compound & space group & system & method & remark & pairwise interaction energy ΔE$_{int}$ (positive = repulsive) [eV] \\
\hline
Mg2Zn5CdSe8 & P1 & close pair & DFT-LDA & doubtful: it includes the strain energy of another functional's geometry & -0.060 \\
Ta$_{8}$NiB$_{6}$ & Amm2 & middle one of the dopant pairs & HSE06 hybrid DFT & doubtful: it includes the strain energy of another functional's geometry & -0.597 \\
Sr$_{3}$Hf$_{3}$HO$_{8}$ & P1 & short dopant–dopant distance & r2SCAN+rVV10 & doubtful: the cells may differ in a second way, such as a distortion that only some of them made, so their differences needn't come from the stated change & -1.118 \\
In$_{4}$Al$_{4}$S$_{7}$I & P1 & middle one of the dopant pairs & PET-MAD-S 1.6 (machine-learned potential) & - & 0.527 \\
Hf$_{3}$Ti$_{3}$TeS$_{5}$Se$_{6}$ & P31m & short dopant–dopant distance & r2SCAN+D3(BJ) & - & -0.042 \\
In$_{3}$Ga$_{21}$Te$_{10}$Br$_{2}$S$_{12}$ & P3 & short dopant–dopant distance & HSE06+D3(BJ) & doubtful: it includes the strain energy of another functional's geometry & 0.150 \\
V$_{7}$SiAl$_{4}$C$_{4}$ & P-3m1 & middle one of the dopant pairs & HSE06 hybrid DFT & doubtful: it includes the strain energy of another functional's geometry & 0.582 \\
Pd$_{6}$Bi$_{5}$AsSb$_{2}$ & P1 & short dopant–dopant distance & HSE06 hybrid DFT & doubtful: it includes the strain energy of another functional's geometry & -0.431 \\
Ga13Pb2Al10N25 & P1 & middle pair & r2SCAN meta-GGA & - & -0.156 \\
CdIn$_{7}$Se$_{8}$ & Cm & distant pair & GAM & doubtful: it includes the strain energy of another functional's geometry & -0.068 \\
Ta$_{2}$Nb$_{5}$MoAsP$_{7}$ & Cm & middle one of the dopant pairs & SCAN+rVV10 & doubtful: it includes the strain energy of another functional's geometry & -0.006 \\
Ba$_{2}$Pd$_{4}$SbS$_{7}$ & P1 & middle one of the dopant pairs & HISS & doubtful: it includes the strain energy of another functional's geometry & -0.626 \\